DFT results

Q: What does r²SCAN give for WIrO₄ (space group Cmmm, #65) (+0.5% (100) biaxial strain)?
A: The density of states within about 0.2 eV of the Fermi level is 0.238 states/eV per atom, the energy relative to the unstrained cell is 0.919 meV/atom and the mean in-plane stress, positive in tension is 3.012 GPa.

Task: estimate the HSE06 result for YCo (space group Cmcm).
Answer: density of states within about 0.2 eV of the Fermi level 0.474 states/eV per atom and mean Fermi velocity 4.179 10⁵ m/s

Task: estimate the PBEsol result for Hf5TaAlC3 (space group P3m1).
Answer: density of states within about 0.2 eV of the Fermi level 0.525 states/eV per atom

Task: estimate the r²SCAN result for NbPdNO (space group P4/nmm, #129) (lattice fixed to that of NbNiNO).
Answer: density of states within about 0.2 eV of the Fermi level 0.339 states/eV per atom

Q: What does optB88-vdW give for CoGaAl₂ (space group Cmcm, #63) (-3% (010) biaxial strain)?
A: The density of states within about 0.2 eV of the Fermi level is 0.319 states/eV per atom.

Q: What does PBEsol give for CsLiIrCl₆ (space group P312, #149)?
A: The density of states within about 0.2 eV of the Fermi level is 0.764 states/eV per atom, the spin polarisation near the Fermi level is -73.76 % and the largest spin moment on one atom is 0.553 μB.

Q: What does r²SCAN give for ZrCr₄Co (space group P4/mmm, #123) (remark: doubtful)?
A: The density of states within about 0.2 eV of the Fermi level is 0.725 states/eV per atom, the spin polarisation near the Fermi level is 52.55 % and the largest spin moment on one atom is 2.657 μB.

Task: estimate the HSE06 result for hcp Al (space group P6₃/mmc, #194) (under uniaxial strain of +0.8% in the [0001] direction).
Answer: density of states within about 0.2 eV of the Fermi level 0.366 states/eV per atom and mean Fermi velocity 16.93 10⁵ m/s